Calculated properties

Fe3As in P63/mmc / MACE-MPA-0 (machine-learned potential) / single-crystal elastic constant C44: 8.48 GPa / Poisson's ratio (Hill): 0.411 / polycrystalline longitudinal sound velocity: 4.142 km s⁻¹ / transverse elastic wave velocity in the polycrystal: 1.610 km s⁻¹ / elastic Debye temperature θD: 239.3 K
In7P5Sb2 in R3m, neutral In vacancy (site 2 of 7), 42-atom cell / PBEsol (remark: doubtful: it relaxed to a cell whose proportions differ from the given one's by over 8%) / total spin moment per cell: 0.333 μ_B / largest local spin magnetic moment μ_spin: 0.069 μ_B
CuIn5 in I4/mcm, (100) surface, 7.0 Å film / HSE06 / theoretical band-gap energy: 0.0 eV
rhombohedral Zr2C in R-3m, (11-20) face, 8.3 Å film / r²SCAN+rVV10 / average DOS within approximately ±0.2 eV of the Fermi level: 0.770 states/eV per atom
tetragonal LaAuZn2In in I-4m2, point defect Mg_{In}, 1 in 5 / r2SCAN / lattice parameter a: 4.394 angstrom / cell parameter along the c axis: 11.08 angstrom / average distance from the impurity site to the 4 nearest atoms: 2.691 angstrom / volume change per atom: -0.164 %
MnP-type RhAs, (100) face, 14.1 Å film / TM / vacuum work function: 4.9 eV
Zr2InN MAX phase, point defect Sn_{In}, 1 in 8 / BEEF-vdW / average DOS within approximately ±0.4 eV of the Fermi level: 0.413 states/eV per atom
Zr3TiN in R-3m / GAM / average DOS within approximately ±0.4 eV of the Fermi level: 0.974 states/eV per atom
orthorhombic AuAgCu2 in Pmmm / PBEsol / bulk modulus: 154 GPa
Sr3ReO6 in I4/m / PBEsol / theoretical band-gap energy: 0.0 eV
Sc6MnAs2 in P-62m / r²SCAN+rVV10 / V/N: 20 Å³/atom
Ti3Sb in I4/mcm, (101) surface, 11.6 Å film / LDA / vacuum work function: 3.5 eV